{"compound": "ScO2 (scandium dioxide)", "space_group": "#12", "system": "(010) surface, 10.1 Å thick film", "method": "DFT-PBEsol", "theoretical minimum vertical band gap [eV]": 2.875}
{"compound": "Ca2PbBr6", "space_group": "C2/m", "system": "sheet, 2 layers", "method": "SevenNet-l3i5+D3(BJ) (machine-learned potential)", "cleaving energy [J/m2]": 0.18}